Calculated properties

Within r²SCAN+rVV10, Ba₃PtSe₂ (space group Immm) is found to have an E_above_hull of 68 meV atom⁻¹, a cohesive energy E_c of 4.85 eV/atom, a crystallographic density D_x of 6.10 g/cm³ and a SOC-corrected formation energy of -1.778 eV/atom.